formula & symmetry & method & mean density of states in a window of roughly ±0.2 eV centred on EF [states/eV per atom] \\
\hline
BaWAs3 & C2/m & PBEsol & 0.423 \\